r²SCAN predicts that BaS₈ in No. 5 has a computed minimum direct band gap of 2.36 eV.
r2SCAN+rVV10 predicts that BeMg₂TeSe₂ in No. 156 has a net magnetization of 0.00 μ_B/atom.
r²SCAN gives BaGeSi in P3m1 a net magnetization of 0.00 μ_B/atom.
PBEsol predicts that Y4BiTe3 in Pm-3m (wavelength: 633, thickness: 10) has a volume-normalized absorption cross-section of a small spherical particle in water, averaged over λ = 400–700 nm of 14.6 μm² per μm³, a volume-normalized absorption cross-section of a small spherical particle in water, averaged over λ = 700–1350 nm of 17.6 μm² per μm³ and an average interband ε_2 from 800 to 2500 nm of 3.8.
r²SCAN predicts that Hf2CH2 in P-3m1 has a calculated density of 12.14 g cm⁻³, a signed distance to the hull of all other phases (positive above) of -137 meV/atom, an atomization energy per atom of 5.93 eV atom⁻¹ and a D(E_F) of 0.11 per eV per atom.
r²SCAN predicts that TiSnF6 in P1 has a max. k_t² of 25.5 %, a largest e_33 over all crystal orientations of 1.56 C m⁻², a maximum piezoelectric voltage constant g_33 of 244.2 mV m/N, a hydrostatic piezoelectric coefficient d_h of 26.2 pC/N and a maximum thickness-shear electromechanical coupling coefficient k² of 30.1 %.
r²SCAN gives CuCaLiSiS₄ in No. 14 an ε_inf of 5.10, a wavenumber of the lowest optical phonon at the Γ point of 50 cm⁻¹ and a highest Γ-point phonon frequency including LO–TO splitting of 575 cm⁻¹.
r²SCAN gives Al₁₄Zn₃Ta₂Ge in No. 139 a bandwidth of hyperbolic dispersion of 0.00 eV, a chroma C* of 2, a lightness index L* of 88, an a* (redness/greenness) of 0.00, a CIE 1976 colour parameter b* of 2 and a plasma energy (minimum over polarisation directions) of 1.26 eV.
LDA against the same mixture relaxed again gives AlCu₂Ca in No. 194 (compare: mixture) a LDA energy relative to the mixture of competing phases of 5 meV/atom.
B3LYP predicts that Mg₂LiBTe₄ in No. 121 has a computed minimum direct band gap of 3.46 eV, a computed E_g (with SOC) of 3.02 eV, a calculated density of 4.01 g cm⁻³ and a signed distance to the hull of all other phases (positive above) of 129 meV/atom.
r²SCAN gives NbKN₂(1 0 1) surface in No. 122 a surface energy per unit area of 1.40 J m-2.
PBEsol predicts that BeMn₃Si₄ in No. 123 has a calculated density of 5.51 g cm⁻³, a signed distance to the hull of all other phases (positive above) of 110 meV/atom and a D(E_F) of 0.48 per eV per atom.
r2SCAN+U predicts that V₂Ti₂TlKO₁₀ in No. 33 has a K_0 of 58 GPa.
r2SCAN+U predicts that W₂AlLiO₈ in No. 8 has a net magnetization of 0.00 μ_B/atom.
r²SCAN gives NaInBiSb3 in Pnma an atomic volume of 33.9 Å3/atom.
anisotropic Eliashberg theory in r2SCAN gives Sc₅SiSe₄ in No. 87 a superconducting transition temperature from anisotropic Eliashberg theory in r2SCAN, including any correction for spin-orbit coupling of 0.1 K.
r2SCANh predicts that GaGe₂Si₂As in No. 19 has a computed minimum direct band gap of 2.08 eV, a computed E_g (with SOC) of 1.74 eV, a calculated density of 4.28 g cm⁻³ and a signed distance to the hull of all other phases (positive above) of 84 meV/atom.
r2SCAN+rVV10 with the gap of G0W0@r2SCAN, with independent particles gives Bi₂SbAsO₈ in No. 2 (gap: G0W0) a largest principal static electronic refractive index n(0) of 2.23 and a Wemple–DiDomenico oscillator energy of 8.8 eV.
r²SCAN gives Hf2(CN2)F6 in P4/mbm an atomic volume of 15.3 Å3/atom.
r²SCAN predicts that Ti4TaN3 in Cmcm has a signed distance to the hull of all other phases (positive above) of 48 meV/atom and a D(E_F) of 0.57 per eV per atom.
r2SCAN+rVV10 predicts that AlZnAsSe in No. 25 has an atomic volume of 22.6 Å3/atom.
r²SCAN gives the (100) surface of Hf11Zr7N24 in Amm2 a surface energy per unit area of 1.45 J m-2.
Boltzmann equation in r2SCAN+U predicts that Ni₃Zn₂O₈ in No. 212 (temperature: 300) has a mean phonon thermal conductivity κ_ph at 300 K calculated using r2SCAN with a Hubbard U correction of 10.0 W/(m·K), a κ_lat along the lowest-conductivity axis (T = 300 K, BTE, r²SCAN+U) of 10.02 W/(m·K), a r2SCAN+U Boltzmann-transport phonon thermal conductivity anisotropy factor (highest/lowest direction) at T = 300 K of 1.00, a mean relative phonon linewidth at 300 K (BTE, r2SCAN+U) of 0.95 % and a coherence fraction κ_C/κ_L at 300 K (r2SCAN+U, BTE) of 4.80 %.
r²SCAN gives MgAl7O in P4/nmm a shear modulus of 40 GPa and a Young modulus of 98 GPa.